DFT results

When LuMoO4Cl (P-1, no. 2) (-1% biaxial strain parallel to (001)) is calculated with PET-OMat-S (machine-learned potential), the mean atomic volume is 16.8 Å^3/atom.